DFT results

Formula & Case & Functional & Remark & log10 of forward reaction events per site per second at 250 °C, disregarding the reverse reaction \\
\hline
pristine W(110) & reaction AlMe3 → AlMe2* + Me* (AlMe3 = trimethylaluminium) at a full inhibitor layer of (dimethylamino)trimethylsilane (bound by SiMe3(NMe2) → SiC5H14N* + ½ H2; 2.0 per nm²), 1.48 nm² cell, gas at 10 Pa & transition-state theory on r²SCAN+rVV10 & not checked against measurements; with estimated vibrations & 4.4 \\